| compound | space group | system | functional | remark | work function [eV] |
|---|---|---|---|---|---|
| MgScIrNi | F-43m | (110) surface, 8.8 Å film | r²SCAN | - | 3.96 |
| tetragonal CoCrTi2 | P4/mmm, tetragonal | (110) surface plane, d_slab = 10.4 Å | PBEsol | - | 4.34 |
| tetragonal Sc5As4Se | I4/m, tetragonal | (110) surface plane, d_slab = 18.1 Å | r2SCAN+D3(BJ)-ATM | - | 3.77 |
| Ir2In3 | - | (0001) film, about 11 Å thick, with Zn for the outermost In | HISS | doubtful | 4.18 |
| tetragonal Zn5Ir4 | I4/mmm, tetragonal | (110) surface plane, d_slab = 11.2 Å | HSE06 | - | 5.01 |
| rhombohedral Mo2Ti3 | R-3m, rhombohedral | (0001) surface plane, d_slab = 4.6 Å | HSE12s | - | 3.57 |
| rhombohedral HfMgN2 | R-3m, rhombohedral | (10-10) surface plane, d_slab = 5.5 Å | r²SCAN | - | 4.12 |
| tetragonal Co2GdB2C | I4/mmm, tetragonal | (100) surface plane, d_slab = 5.3 Å | PBEsol | - | 4.19 |
| orthorhombic FeNbGe | Pnma, orthorhombic | (010) surface plane, d_slab = 7.6 Å | r2SCAN+rVV10 | - | 4.52 |
| Sn3NiRu2Sc3 | - | slab model of the (10-10) surface, approximately 13 Å thick, indexed in the ordered unit cell, with Ti on the outermost Sc sites | HSE06 | - | 4.45 |
| hexagonal Sn2V | P6_422, hexagonal | (0001) surface plane, d_slab = 7.3 Å | PBEsol | - | 4.29 |
| monoclinic NiLaO3 | C2/c, monoclinic | (010) surface plane, d_slab = 5.4 Å | PBEsol | - | 5.36 |
| V4Mo4Cr | I4/mmm | (110) surface, 19.2 Å film | r²SCAN | - | 4.66 |
| Hf2NbGa | P4/mmm | (110) surface, 12.1 Å film | HSE06 | - | 4.45 |
| B2 ScIr | Pm-3m | (110) surface, 11.3 Å film | HSE06 | doubtful | 4.22 |
| monoclinic In2PdSr2 | C2/m, monoclinic | (001) surface plane, d_slab = 11.0 Å | LDA | - | 2.65 |
| platinum digermanide | - | slab model of the (110) surface, ca. 11 Å thick | HSE06 | - | 4.78 |
| monoclinic NiRhY4 | C2/c, monoclinic | (001) surface plane, d_slab = 10.1 Å | PBEsol | - | 3.03 |
| hexagonal SnZnYb | P6_3mc, hexagonal | (10-10) surface plane, d_slab = 4.0 Å | r²SCAN | - | 3.79 |
| Al4Ni3Ru2Ti | - | slab model of the (110) surface, ca. 8 Å thick | LDA | - | 4.86 |
| MnCa2I6 | - | neutral vacant manganese site (VMn) in a sheet, supercell size: 36 atoms | r2SCAN+rVV10 | - | 6.56 |
| tetragonal Pd4RuSc5 | P4/mmm, tetragonal | (110) surface plane, d_slab = 4.6 Å | PBEsol | - | 3.61 |
| Mg2Si | Pnma | (001) surface, 16.0 Å film | r²SCAN | doubtful | 3.63 |
| rhombohedral CuSr2Ba | R-3m, rhombohedral | (11-20) surface plane, d_slab = 10.9 Å | r2SCAN+SOC | - | 2.47 |